PBE0-D3(BJ)//ωB97X-D3(BJ) run on gaseous Cu(OH)2, name: dihydroxocopper (remark: not checked against measurements; the double hybrid and the other functionals disagree) finished: vertical electron affinity EA_v = 2.15 eV, adiabatic electron affinity E_ea = 2.31 eV, anion VDE = 2.76 eV
ωB97M-V//ωB97X-D3(BJ) run on gaseous Ni(PF3)2, name: bis(trifluorophosphine)nickel (remark: not checked against measurements) finished: vertical electron affinity EA_v = 0.52 eV
CCSD(T)//ωB97X-D3(BJ) run on gaseous SiO2, name: silicon dioxide (remark: not checked against measurements) finished: vertical electron affinity EA_v = 1.44 eV, adiabatic electron affinity E_ea = 2.00 eV, anion VDE = 2.70 eV
ωB97M-V//ωB97X-D3(BJ) run on gaseous SnO, name: tin monoxide (remark: not checked against measurements) finished: vertical electron affinity EA_v = 0.57 eV, adiabatic electron affinity E_ea = 0.65 eV, anion VDE = 0.69 eV
PBE0-D3(BJ)//ωB97X-D3(BJ) run on gaseous SiH3SiH, name: silylsilylene (remark: not checked against measurements) finished: vertical electron affinity EA_v = 1.62 eV, adiabatic electron affinity E_ea = 1.76 eV, anion VDE = 1.83 eV
r2SCAN-D4//ωB97X-D3(BJ) run on gaseous TaS, name: tantalum monosulfide (remark: not checked against measurements; includes a large, rough spin-orbit shift; a ground state's spin is unsure) finished: vertical electron affinity EA_v = 1.28 eV, adiabatic electron affinity E_ea = 1.37 eV
PBE0-D3(BJ)//ωB97X-D3(BJ) run on gaseous GaMeI2, name: diiodo(methyl)gallium (remark: not checked against measurements; probably a little low, as the bonds to iodine come out too short) finished: vertical electron affinity EA_v = 0.15 eV, anion VDE = 2.40 eV
CCSD(T)//ωB97X-D3(BJ) run on gaseous FeO2, name: iron dioxide (remark: not checked against measurements; a ground state's spin is unsure) finished: vertical electron affinity EA_v = 2.20 eV, adiabatic electron affinity E_ea = 2.48 eV, anion VDE = 3.30 eV
PBE0-D3(BJ)//ωB97X-D3(BJ) run on gaseous NiCp, name: (cyclopentadienyl)nickel (remark: not checked against measurements) finished: vertical electron affinity EA_v = 0.67 eV
CCSD(T)//ωB97X-D3(BJ) run on gaseous SnBrI2, name: bromodiiodotin (remark: not checked against measurements; probably a little low, as the bonds to iodine come out too short) finished: vertical electron affinity EA_v = 3.21 eV, anion VDE = 4.16 eV
B2GP-PLYP-D3(BJ)//ωB97X-D3(BJ) run on gaseous NiHI, name: hydridoiodonickel (remark: not checked against measurements; probably a little low, as the bonds to iodine come out too short) finished: vertical electron affinity EA_v = 2.95 eV, anion VDE = 3.19 eV
B2GP-PLYP-D3(BJ)//ωB97X-D3(BJ) run on gaseous Ta(OMe)2, name: dimethoxotantalum (remark: not checked against measurements; a ground state's spin is unsure; spin-contaminated) finished: vertical electron affinity EA_v = 0.11 eV, adiabatic electron affinity E_ea = 0.22 eV, anion VDE = 0.38 eV
CCSD(T)//ωB97X-D3(BJ) run on gaseous TiI2, name: titanium diiodide (remark: not checked against measurements; probably a little low, as the bonds to iodine come out too short) finished: vertical electron affinity EA_v = 1.34 eV
B2GP-PLYP-D3(BJ)//ωB97X-D3(BJ) run on gaseous Zr(SH)2, name: bis(sulfanyl)zirconium (remark: not checked against measurements; a ground state's spin is unsure; spin-contaminated) finished: vertical electron affinity EA_v = 1.22 eV
ωB97M-V//ωB97X-D3(BJ) run on gaseous GaI2, name: gallium diiodide (remark: not checked against measurements; probably a little low, as the bonds to iodine come out too short) finished: vertical electron affinity EA_v = 2.47 eV, anion VDE = 3.52 eV
r2SCAN-D4//ωB97X-D3(BJ) run on gaseous TaI5, name: tantalum pentaiodide (remark: not checked against measurements; probably a little low, as the bonds to iodine come out too short) finished: vertical electron affinity EA_v = 2.59 eV, anion VDE = 2.78 eV